In2GaAuSb4 (R3m, rhombohedral) by GGA-PBE → volume per atom 33 Å^3/atom
Mg4N (Pm-3m) by SevenNet-l3i5 (machine-learned potential) → volume per atom 17 Å^3/atom
Al3V3N8 (P-6, hexagonal), uniaxial strain ε = -1.6% along [1-100] by GGA-PBE (remark: doubtful) → density of electronic states g(E) within roughly 0.4 eV on either side of the Fermi level 0.161 states/eV per atom
In2PBi (R3m, rhombohedral) by PBEsol+D3(BJ) → density of electronic states g(E) within roughly 0.2 eV on either side of the Fermi level 0.151 states/eV per atom, average electron speed at the Fermi level 3.766 10⁵ m/s